B2 RhSc (Pm-3m) / r²SCAN / pressure coefficient of the highest-frequency mode 2.8 cm-1/GPa / Grueneisen coefficient of the highest-lying vibrational mode 2.12 / minimum mode Grüneisen parameter for frequencies at or above 50 cm-1 2.12 / bulk modulus of elasticity 150 GPa